compound & symmetry & method & remark & result \\
\hline
CaFe2O4-type NaCrTiO₄ & - & PET-OMat corrected by r2SCAN, by classical dynamics & an upper limit & log₁₀ Dtr of Na (or upper bound) at 600 K for a vacancy fraction of 2% on its sublattice (classical MD, DFT-corrected potential) -7.83 cm²/s; log σ_ion (or upper bound) for Na at T = 600 K and 2% Na-site vacancy concentration -3.21 log₁₀ of S/cm \\
BaLu2S4 & Pnma & HSE06 & - & calculated minimum direct band gap 2.56 eV \\
Tm3TaPt12 & P4/mmm & r2SCAN & - & bulk modulus K 216 GPa \\
(101̄0) LiNi₅Sn₃ surface & P6₃22, #182 & RPBE & - & adsorption energy of intact CO₂ (RPBE) -0.19 eV \\
Ti₂MoAl & Pmma, #51 & r2SCAN & - & net magnetization 0.0 μ_B/atom \\
Sn3Sb2SeI4 & R3m & r2SCAN+rVV10 & - & bulk modulus K 20 GPa \\
BaSc₂Zr₂C₃ & P2₁/m, #11 & r2SCAN & - & V/N 23 Å3/atom \\
Sc2S3-type Lu₂Se₃ & - & r2SCAN & - & V/N 27 Å3/atom \\